Simulation summary

calcium chloride (CaCl2) [Pbcn], bismuth-for-calcium substitution, 1 in 8 | LMBJ | cell spin magnetic moment: 1 Bohr magnetons | max. atomic spin moment ms: 0.529 Bohr magnetons
AlB2P2As [Cmc21], neutral P vacancy (next to 2 B), 72-atom cell | HSE06+SOC | cell spin magnetic moment: 1 Bohr magnetons | max. atomic spin moment ms: 0.249 Bohr magnetons | largest orbital moment magnitude on any atom: 0.001 Bohr magnetons